| formula | space group | case | method | remark | result |
|---|---|---|---|---|---|
| Ca2Zr3O8 | C2/m, no. 12 | H_i | r2SCAN | - | excess volume of the cell with one added H atom over the pristine cell 1.5 Å^3; total magnetic moment of the cell with one extra H atom relative to the pristine cell 0.00 μB |
| Zr5CN4 | R-3m, no. 166 | Cl_i | r2SCAN | with the framework broken | interstitial chlorine binding energy -5.52 eV |